compound & space group & method & remark & highest Γ-point phonon frequency [cm^-1] \\
\hline
TaMo3 & Fm-3m & WC & without LO-TO splitting & 235 \\